Simulation summary

Compound & Case & Functional & Remark & Result \\
\hline
Si(100)-2×1:H, with a single H on every dimer atom & reaction Si-H* + MoCp2H2 → Si-MoH2(C5H5)* + CpH (MoCp2H2 = bis(cyclopentadienyl)dihydridomolybdenum), 1.18 nm² cell & r2SCAN+rVV10 & this method missed its lab check on barriers; a higher saddle may lie on the way; a lower path may exist & activation energy from the adsorbed state 1.50 eV; ETS − E(separated reactants) 1.01 eV \\
otherwise Cl-terminated Si(001)-(2×1) & reaction H* + H* → H2(g) (recombinative desorption) at the two atoms of one dimer (Si-H and Ge-H), 2.36 nm² cell & RPBE//r2SCAN+rVV10 & r2SCAN+rVV10 missed its lab check on barriers; a higher saddle may lie on the way; other bonds change too; the surface rearranged as it relaxed & energy barrier 2.06 eV; Eb,rev referenced to the adsorbed products 0.64 eV \\
methylated amorphous SiO2 (a model of SiOCH), with 2.8 Si-CH3 and 1.4 OH per nm² & reaction Hhfac → hfac* + H* (by O-H scission, opening one of the surface's Si-O bonds; Hhfac = hexafluoroacetylacetone (enol)), 1.45 nm² cell & ωB97M-V//r2SCAN+rVV10 & r2SCAN+rVV10 missed its lab check on barriers; one patch of a glass that a learned potential made; the slab may have a lower form & activation energy from the adsorbed state 1.74 eV; ETS − E(separated reactants) 0.86 eV \\
a-Si3N4 with 4.3 NH2/nm² and 4.3 NH/nm² & reaction N-H* + Ta(NtBu)(NMe2)3 → N-Ta(NtBu)(NMe2)2* + HNMe2 (Ta(NtBu)(NMe2)3 = (tert-butylimido)tris(dimethylamido)tantalum), 1.16 nm² cell & HSE06-D3(BJ)//r2SCAN+rVV10 & r2SCAN+rVV10 missed its lab check on barriers; crowded by its periodic images; its edge-sharing tetrahedra may be unusually reactive; one patch of a glass that a learned potential made; the slab has a lower form & activation energy from the adsorbed state 0.57 eV; ETS − E(separated reactants) -0.72 eV \\
H-covered silicon (001) surface with 2×1 periodicity, apart from the reaction site, containing one Sb atom in the nearest like top-layer site not bonded to the reaction site & reaction Cl* + H* → HCl(g) (recombinative desorption) at the two atoms of one dimer (Si-Cl and Si-H), no H on Sb, 2.36 nm² cell & r2SCAN+rVV10 & this method missed its lab check on barriers; the saddle may be that of another motion & energy barrier 2.81 eV; Eb,rev referenced to the adsorbed products 0.05 eV; Ea,overall incl. desorption (largest energy increase from any state to a later one) 3.07 eV \\
monoclinic-phase HfO2(-111) with no adsorbates & reaction Hf(NMe2)3* → Hf(NMe2)2* + NMe2* (further dissociation; following Hf(NMe2)4 → Hf(NMe2)3* + NMe2*; the grafted Hf is bonded to three O of the surface), 1.31 nm² cell & r2SCAN+rVV10 & not checked against measurements & energy barrier 1.81 eV; ΔE‡_rev 0.51 eV \\
Cu2O(100) model of the Cu native oxide, with 5.6 bridging OH sites per nm² & reaction O-H* + Mo(C6H6)2 → O-Mo(C6H6)(C6H6·H)*, 1.43 nm² cell & r2SCAN+rVV10 & this method missed its lab check on barriers; a lower path may exist & activation energy from the adsorbed state 1.45 eV \\
clean GaN(10-10) & reaction Mg(C5H5)2(g) → MgC5H5* + C5H5* (dissociative adsorption; MgC5H5 goes to the N atom and C5H5 to the Ga atom) at two top atoms that surface each other across a trough (bare Ga and bare N), 1.32 nm² cell & RPBE//r2SCAN+rVV10 & r2SCAN+rVV10 missed its lab check on barriers; a higher saddle may lie on the way; a lower path may exist; crowded by its periodic images; the saddle covers only a later part of the step & forward barrier from the beginning of the reaction path 0.42 eV; saddle-point energy relative to the separated reactants -0.38 eV; ΔE‡_rev 0.04 eV \\